{"formula": "orthorhombic Ag2InGa2Sn3", "sg": "C222", "xc": "r²SCAN+SOC", "remark": "doubtful: the cell and its end members may not have kept one structure", "energy relative to the composition-weighted average of Ag2In3Sn3 and Ag2Ga3Sn3 in their C222 forms [meV per atom]": -1.613}